DFT results

## Ta substituting for Hf at the 180° domain wall on (010) in ferroelectric orthorhombic (Pca2_1) HfO₂, same tetragonal distortion in both domains, no polar-layer offset, q = +1, defect at nonpolar parent coordinates (0, 0, 0), 53 Å² of DW per defect
r²SCAN on r²SCAN+rVV10 geometries results
remark: not checked against measurements; uncorrected for its images' field, which can attract the wall
trapping energy of the defect at the domain wall, positive if attractive: 0.211 eV
magnitude of the defect energy difference between the two domains: 0.000 eV

## the gas-phase reaction SeHPh → Se + C6H6
transition-state theory on PBE0-D3(BJ) results
remark: not checked against measurements; the products need a change of spin
log10(k∞/s⁻¹) at 200 °C: -8.6
log10(k∞/s⁻¹) at 300 °C: -4.9
log10(k∞/s⁻¹) at 400 °C: -2.2